DFT results

Compound & Space group & Case & Theory & Energy released on reaction with solid S (RPA) [eV per S atom] \\
\hline
Y5Si3 & P63/mcm & reaction: uptake_S & the RPA on a reaction (on r2SCAN's orbitals) & 4.17 \\